Calculated properties

With r²SCAN, we obtain for NbO(PO4) (space group Cc) a mass per unit volume of 3.76 g cm⁻³, an energy above the convex hull of competing phases of 11 meV/atom and an energy of cohesion of 6.11 eV per atom.

Calculations on 1T-IrTe2 with vdW-DF-cx yield a mass per unit volume of 10.32 g cm⁻³, an energy above the convex hull of competing phases of 27 meV/atom and an electronic density of states at the Fermi level N(EF) of 0.58 per eV per atom. As measured, IrTe2 (P-3m1) has a density of 10.3 g/cm³ (X-ray density).

Calculations on Er3CSe2 (space group Immm) with r²SCAN yield a mass per unit volume of 9.03 g cm⁻³, an energy above the convex hull of competing phases of 28 meV/atom and an electronic density of states at the Fermi level N(EF) of 0.26 per eV per atom.

Calculations on tetragonal MnCo5Ga2 (space group #139) with r2SCAN+rVV10 yield a mass per unit volume of 8.83 g cm⁻³, an energy above the convex hull of competing phases of 28 meV/atom, an energy of cohesion of 4.44 eV per atom and an electronic density of states at the Fermi level N(EF) of 0.26 per eV per atom.